r2SCAN+rVV10 gives RbRe₃Br₁₀ (rubidium rhenium bromide) (C2/m) a V/N of 29.1 Å3/atom.
r2SCAN+rVV10 predicts that Cs₃La₂AcSe₆ (cesium lanthanum actinium selenide) (C2/m) has a V/N of 36.5 Å3/atom.
DFT-r2SCAN gives Sc2Pt3Al5 (Cmc21) a V/N of 16.9 Å3/atom.
DFT-r2SCAN predicts that Li₂TiSe₃ (lithium titanium selenide) (C2/m) has a V/N of 19.1 Å3/atom.
DFT-r2SCAN predicts that the Ba-Mg-Al compound BaMg₇Al₅ (Imm2) has a V/N of 21.9 Å3/atom.
DFT-r2SCAN gives Ba₂CoCuN (barium cobalt copper nitride) (P4/mmm) a V/N of 23.3 Å3/atom.
DFT-r2SCAN gives the Sr-Ca compound Sr₂Ca (C2/m) a V/N of 52.0 Å3/atom.
r2SCAN+U predicts that CeCrF₅ (cerium chromium fluoride) (C2/c) has a V/N of 16.9 Å3/atom.
r2SCAN+rVV10 gives H1 S1 Se1 V1 (R3m) a V/N of 14.2 Å3/atom.
DFT-r2SCAN gives MgCdNp₂O₈ (magnesium cadmium neptunium oxide) (Cmmm) a V/N of 13.2 Å3/atom.
r2SCAN+rVV10 gives CsRbReS₄ (cesium rubidium rhenium sulfide) (P2₁/m) a V/N of 30.6 Å3/atom.
r2SCAN+rVV10 predicts that RbMgScCl₆ (rubidium magnesium scandium chloride) (P3̄1c) has a V/N of 29.0 Å3/atom.
DFT-r2SCAN gives the Co-Ga compound Co₇Ga₃ (C2/m) a V/N of 11.6 Å3/atom.
DFT-r2SCAN predicts that Li₄Zn₂F₉ (lithium zinc fluoride) (P3̄c1) has a V/N of 9.8 Å3/atom.
DFT-r2SCAN predicts that the Fe-Pd compound Fe₂Pd₃ (I4/mmm) has a V/N of 14.0 Å3/atom.
DFT-r2SCAN gives the Sc-Zr-Ni compound ScZr₂Ni (P4mm) a V/N of 19.8 Å3/atom.
DFT-r2SCAN predicts that Ca2YMg2 (Cmmm) has a V/N of 32.8 Å3/atom.
r2SCAN+U+rVV10 predicts that LiWBr₆ (lithium tungsten bromide) (C2/m) has a V/N of 28.2 Å3/atom.
DFT-r2SCAN gives the Ca-Au-Al compound Ca₃Au₈Al₃ (C2/m) a V/N of 20.1 Å3/atom.
DFT-r2SCAN gives Fe₃Ge₂ (iron germanide) (R3̄m) a V/N of 13.8 Å3/atom.
DFT-r2SCAN predicts that the Ac-Ni-Ga compound AcNiGa₂ (Cmmm) has a V/N of 21.1 Å3/atom.
DFT-r2SCAN gives the Y-Rh-Pd-Sn compound Y₃Rh₂PdSn₃ (P6̄2m) a V/N of 21.2 Å3/atom.
DFT-r2SCAN gives Nb₅Mn₄P₄ (niobium manganese phosphide) (I4/m) a V/N of 13.8 Å3/atom.
DFT-r2SCAN gives the Zr-Ir-Ga compound Zr₂Ir₂Ga (C2/c) a V/N of 17.7 Å3/atom.